| compound | symmetry | case | theory | remark | result |
|---|---|---|---|---|---|
| Y3PdAl5 | P31m | neutral Pd-on-Y antisite, 27-atom cell | r2SCAN | - | average outward breathing displacement of the defect's nearest neighbours -0.044 Å; maximum atomic displacement in the host lattice 0.224 Å |
| Ge6Hf4Ru7 | Im-3m | - | HSE06 | doubtful: the average over energy may be far from the value at the Fermi level itself, and can even change the other way | near-Fermi-level density of states (DOS, window half-width ≈ 0.4 eV) 0.163 states/eV per atom |